DFT results

| compound | symmetry | system | theory | result | expt. |
|---|---|---|---|---|---|
| ZrS2 (zirconium disulfide) | P-3m1 | - | HSE06+D3 | calculated minimum direct band gap 2.21 eV; crystallographic density Dx 4.02 g/cm3; energy relative to the most stable decomposition products -47 meV/atom | density = 3.87 g/cm³ (C6 (CdI2 type), 298 K) |
| Li2O6TiW | R3 | - | PBEsol, harmonic | lowest zone-centre optic phonon wavenumber calculated with PBEsol (negative when imaginary) 152 cm-1; highest Γ-point phonon frequency without LO-TO splitting (PBEsol) 903 cm-1; lowest cell-doubling zone-boundary phonon frequency from PBEsol (imaginary frequencies given as negative) 91 cm-1; most negative phonon frequency (PBEsol, 0 if no imaginary modes) 0 cm-1; PBEsol highest phonon frequency ω_max 906 cm-1; average phonon wavenumber in GGA-PBEsol 379 cm-1 | - |
| BeCrF6K2 | I4/mmm | - | r2SCAN+U | ΔEf -3.04 eV/atom | - |
| TlAg2AlTe4 | I-4 | - | HSE06 hybrid DFT | calculated E_gap 0.91 eV | - |
| AcScO3 | R-3c | - | r2SCAN meta-GGA | average volume per atom 13.9 A^3/atom | - |
| GeI2La2 | P-3m1 | temperature: 300 | r2SCAN+D4 | four-phonon contribution to the total scattering rate of heat-carrying phonons at 300 K (BTE, r2SCAN) 10 %; MFP below which phonons contribute 50% of κ_lat at 300 K (r²SCAN, BTE) 38.5 nm | - |
| AlCl3La3 | Pm-3m | - | anisotropic Eliashberg theory in PBEsol | Tc obtained by solving the anisotropic Eliashberg equations 0.0 K | - |
| AuBiO2 | C2/m | - | r2SCAN meta-GGA | high-frequency dielectric constant 6.90; lowest optical phonon frequency at Γ -29 cm-1; highest zone-centre phonon wavenumber with the longitudinal-optical (LO) correction 649 cm-1 | - |